InGaZnO4 (amorphous, quench rate = 270 K/ps), Ga atom (bonded to 5 O; to 4 O without the defect; 3.84 Å from the defect) at an O vacancy holding one H (charge -1; as H on metal; the missing O was bonded to 1 In and 2 Ga; nearest metals Ga at 1.7 Å, Ga at 1.8 Å, In at 2.5 Å, Ga at 3.4 Å and Zn at 3.4 Å) by r2SCAN meta-GGA (remark: such values missed their lab check; a learned potential made the glass; metals trap two of the electrons, and in HSE06 such forms are almost never as stable as charge +1; includes a lasting rearrangement of the glass) → NQCC C_Q for Ga-71 -21.8 MHz, ηQ 0.35
Ga2O3 in the amorphous state, Ga atom (bonded to 5 O; 3.89 Å from the defect) at an O vacancy (charge 0; the missing O was bonded to 3 Ga; nearest metals Ga at 1.2 Å, Ga at 1.9 Å, Ga at 2.5 Å, Ga at 3.3 Å and Ga at 3.4 Å) by r2SCAN meta-GGA (remark: such values missed their lab check; a learned potential made the glass; includes a lasting rearrangement of the glass) → NQCC C_Q for Ga-71 -9.2 MHz, ηQ 0.60